Computed values

Crystal; Symmetry; System; expt.; Theory; Remark; Result
rhombohedral mercury zinc oxide HgZnO2; R-3m; -0.8% biaxial strain parallel to (10-10); -; DD-r2SCANH; doubtful: a label or description may not fit the structure that was computed; calculated lowest direct band-gap energy E_dir 2.897 eV
orthorhombic manganese zinc boride MnZnB; Cmmm; -; -; optB86b-vdW; -; "average DOS within approximately ±0.2 eV of the Fermi level 0.692 states/eV per atom; spin polarization near the Fermi level -7.02 %; maximum atom-resolved spin moment 0.398 Bohr magnetons"
γ-indium monoselenide; -; +2.4% biaxial strain parallel to (10-10); -; MACE-MPA-0+D3(BJ) (machine-learned potential); -; "total energy per atom referenced to zero strain 5.163 meV atom⁻¹; avg. in-plane stress (+ = tension) 1.084 GPa"
Co2PtGeSi2; P4/mmm; -; -; r²SCAN; -; average volume per atom 12 A^3/atom
monoclinic intermetallic Nb2Ru7Co3; Pm; -; -; SevenNet-0 (machine-learned potential); -; min. optical phonon freq. at Γ (imag. as negative) 28.06 1/cm
tetragonal carbon dioxide; P42/mnm; -; -; PBE0; -; calculated lowest direct band-gap energy E_dir 3.236 eV
BaTiO3; Amm2; -; BaTiO3 (P4mm): smallest direct gap 3.05 eV (298 K, optical absorption); PBEsol+D3(BJ)-ATM; -; calculated lowest direct band-gap energy E_dir 2.230 eV
Co10CuPd; Cm; -; -; r²SCAN; -; net magnetic moment μ 1.5 μB per atom
Fe4Pd3; I4/mmm; on the lattice of Fe4Co3; -; GGA-PBEsol; -; net magnetic moment μ 1.5 μB per atom
orthorhombic tin gallium hydride SnGaH5; Immm; -; -; GGA-PBEsol; -; calculated band-gap energy 0.0 eV
orthorhombic Sc2Se2Te; Immm; -1% biaxial strain parallel to (001); -; r2SCAN0; -; calculated band-gap energy 2.2 eV
Ca4BiSe2Cl; I4/mmm; -; -; r²SCAN; -; formation energy -1.9 eV per atom
tetragonal calcium titanium oxide perovskite; -; -4.5% (001) biaxial strain, out-of-plane dimension fixed; -; GGA-PBEsol; -; "total energy per atom referenced to zero strain 63.58 meV atom⁻¹; avg. in-plane stress (+ = tension) -22.58 GPa"
tetragonal intermetallic MnCu4Hg5; P4/mmm; +1.2% biaxial strain parallel to (001); -; vdW-DF2; -; calculated band-gap energy 0.0 eV
monoclinic tungsten silver oxide W3AgO8; C2/m; -; -; GGA-PBEsol; -; calculated band-gap energy 0.0 eV
HfAl2F8; C2/m; +2% biaxial strain in the (010) plane, other dimensions held; -; evGW@r2SCAN; -; calculated lowest direct band-gap energy E_dir 7.707 eV
orthorhombic lead(II,IV) oxide; Pbam; -0.5% biaxial strain parallel to (001); -; MACE-MPA-0+D3(BJ) (machine-learned potential); -; "total energy per atom referenced to zero strain 0.235 meV atom⁻¹; avg. in-plane stress (+ = tension) -0.447 GPa"
monoclinic intermetallic IrCo2PdGa4; C2/m; C2/m atomic arrangement; -; PBEsol+DMFT; -; "largest screened d-shell local moment in the paramagnetic phase 0.508 Bohr magnetons; largest instantaneous d-electron local moment 1.443 Bohr magnetons; effective mass enhancement 1.728"
cubic CmO2; Fm-3m; -1.5% (111) biaxial strain, out-of-plane dimension fixed; -; PBEsol+SOC; -; net magnetic moment μ 1.9 μB per atom
LiFeBr2I2; C2; +1.5% biaxial strain in the (001) plane; -; HSE; -; "mh* (harmonic average over directions) 3.504 mₑ; maximum atom-resolved spin moment 3.963 Bohr magnetons; total energy per atom referenced to zero strain 0.499 meV atom⁻¹; avg. in-plane stress (+ = tension) 0.135 GPa"
tetragonal magnesium boron nitride; P4/mmm; ε_[001] = +1%, uniaxial; Mg3BN3 (hexagonal, Mg3BN3(I), low-pressure phase, P63/mmc): density 2.39 g/cm³; HSE; -; "a-axis length 3.071 Å; unit-cell parameter c 7.938 Å; volumetric mass density 2.788 g/cm3; average nearest-neighbor distance ⟨dNN⟩ 1.756 Å; min. N–1NN distance 1.340 Å; distance from N to its farthest first-shell neighbor 2.172 Å"
tetragonal USiS; P4/nmm; -; -; GGA-PBEsol; -; "shear sound speed (polycrystalline) 3.009 km/s; Debye temperature from elastic constants 377.9 K"
hexagonal intermetallic CeZnIn; P63/mmc; +2.25% biaxial strain parallel to (11-20); -; PBEsol+SOC; -; net magnetic moment μ 0.3 μB per atom
rhombohedral zinc diphosphide; R3m; -; -; optPBE-vdW; -; min. optical phonon freq. at Γ (imag. as negative) 74.71 1/cm